Calculated properties

K₂CuI₄ in P4/mmm | a learned potential, which relaxed it where DFT didn't | volume, as a learned potential alone relaxes it 39.98 Å³ per atom | formation energy, as a learned potential alone relaxes it -0.987 eV per atom | energy above rivals, as a learned potential alone relaxes it 78 meV per atom
Th2CF2 in R-3m | the learned potential PET-MAD, at its own relaxed structure and not DFT's | volume, as a learned potential alone relaxes it 17.60 Å³ per atom | formation energy, as a learned potential alone relaxes it -2.480 eV per atom | energy above rivals, as a learned potential alone relaxes it -5 meV per atom
PaCoAsH₂ in P-6m2 | the learned potential PET-OMATPES, at its own relaxed structure and not DFT's | volume, as a learned potential alone relaxes it 11.63 Å³ per atom | formation energy, as a learned potential alone relaxes it -0.529 eV per atom | energy above rivals, as a learned potential alone relaxes it 45 meV per atom
K₂BiRuO₆ in R-3 | the learned potential PET-MAD, at its own relaxed structure and not DFT's | volume, as a learned potential alone relaxes it 15.76 Å³ per atom | formation energy, as a learned potential alone relaxes it -1.306 eV per atom | energy above rivals, as a learned potential alone relaxes it 29 meV per atom
ScPtH in P4/mmm | a learned potential, which relaxed it where DFT didn't | volume, as a learned potential alone relaxes it 12.50 Å³ per atom | formation energy, as a learned potential alone relaxes it -0.781 eV per atom | energy above rivals, as a learned potential alone relaxes it 159 meV per atom
Rb₂ReO₄ in P-42m | a learned potential, which relaxed it where DFT didn't | volume, as a learned potential alone relaxes it 26.17 Å³ per atom | formation energy, as a learned potential alone relaxes it -1.755 eV per atom | energy above rivals, as a learned potential alone relaxes it 129 meV per atom
CaSiB2O6 in P1 | the learned potential PET-MAD, at its own relaxed structure and not DFT's | volume, as a learned potential alone relaxes it 9.88 Å³ per atom | formation energy, as a learned potential alone relaxes it -2.891 eV per atom | energy above rivals, as a learned potential alone relaxes it 85 meV per atom
Ba₂Ce₂Mg₂N₅ in P-3m1 | a learned potential, which relaxed it where DFT didn't | volume, as a learned potential alone relaxes it 16.59 Å³ per atom | formation energy, as a learned potential alone relaxes it -1.058 eV per atom | energy above rivals, as a learned potential alone relaxes it 45 meV per atom